Simulation summary

rutile SnO2 [P42/mnm], F on O's site next to N on O's site, charge +1, spin 1/2, about C2v symmetry, nucleus: O with 3 Sn at 2.05 to 2.09 Å, 2.9 Å from the atom with the most spin, mean of 4 alike; HSE06; smallest-magnitude principal value of the ¹⁷O hyperfine tensor 0.28 MHz; principal component of A(¹⁷O) with the second-largest magnitude 0.77 MHz; principal component of A(¹⁷O) with the largest absolute value -7.84 MHz; core contribution to the ¹⁷O Fermi contact term 1.83 MHz
monoclinic ZrO2 [P21/c], N on O's site next to Sr on Zr's site, charge +2, spin 1/2, on the O site with 3 Zr at a mean 2.09 Å, about C1 symmetry, nucleus: O with 1 N at 1.34 Å and 3 Zr at 2.29 to 2.61 Å, 1.34 Å from the atom with the most spin; HSE06; smallest-magnitude principal value of the ¹⁷O hyperfine tensor 9.22 MHz; principal component of A(¹⁷O) with the second-largest magnitude 11.8 MHz; principal component of A(¹⁷O) with the largest absolute value -89.1 MHz; core contribution to the ¹⁷O Fermi contact term 25.6 MHz
anatase (TiO2), Co_Ti, charge 0, spin 1/2, about C2v symmetry, nucleus: O with 1 Co at 1.77 Å and 2 Ti at 2.00 Å, 1.77 Å from the atom with the most spin; HSE06 (remark: a lower, rearranged state exists); smallest-magnitude principal value of the ¹⁷O hyperfine tensor 9.62 MHz; principal component of A(¹⁷O) with the second-largest magnitude 20.4 MHz; principal component of A(¹⁷O) with the largest absolute value -69.3 MHz; core contribution to the ¹⁷O Fermi contact term 18.6 MHz
baddeleyite-type HfO2, Lu_Hf–C_O pair, charge 0, spin 1/2, on the O site with 3 Hf at a mean 2.08 Å, about C1 symmetry, nucleus: O with 3 Hf at 2.04 to 2.13 Å, 2.72 Å from the atom with the most spin; HSE06; smallest-magnitude principal value of the ¹⁷O hyperfine tensor -4.82 MHz; principal component of A(¹⁷O) with the second-largest magnitude -5.16 MHz; principal component of A(¹⁷O) with the largest absolute value -17.7 MHz; core contribution to the ¹⁷O Fermi contact term 3.23 MHz